With PET-OMat-S+D3(BJ) (machine-learned potential), we obtain for ordered In0.2Al0.8Sb (Cm, No. 8) a lowest optical phonon at the zone centre (negative if imaginary) of 40.83 cm⁻¹.